Q: What does r2SCAN+rVV10 give for the reaction O-H* + Ru(tmm)(CO)3 → O-Ru(CO)3(tmm·H)* (Ru(tmm)(CO)3 = tricarbonyl(trimethylenemethane)ruthenium) at a full inhibitor layer of trimethoxy(propyl)silane (bound by Si(nPr)(OMe)3 + H* → SiC5H13O2* + CH4O; 2.8 per nm²), less one molecule per cell, on amorphous SiO<sub>2</sub> film surface with an areal OH density of 4.1/nm² (1.45 nm² cell) (remark: an unconfirmed saddle; one patch of a glass that a learned potential made; the slab has a lower form)?
A: The interatomic distance between the reacting hydrogen and carbon atoms at the transition state is 1.51 Å, the interatomic distance between the reacting ruthenium and oxygen atoms at the transition state is 2.23 Å, the interatomic distance between the reacting oxygen and hydrogen atoms at the transition state is 1.14 Å and the interatomic distance between the reacting ruthenium and carbon atoms at the transition state is 3.35 Å.